Calculated properties

[the RPA on a second structure type (on r²SCAN's orbitals)] ZrNH (Pnma, orthorhombic): RPA total energy of the ZrBeSi-type polymorph relative to this structure = 71 meV/atom
[the RPA on a second structure type (on r²SCAN's orbitals)] ZrAuIn (F-43m), type: ZrBeSi: RPA total energy of the ZrBeSi-type polymorph relative to this structure = 37 meV/atom
[the RPA on a second structure type (on r²SCAN's orbitals)] ZrAuTl (P4/nmm): RPA total energy of the ZrBeSi-type polymorph relative to this structure = -37 meV/atom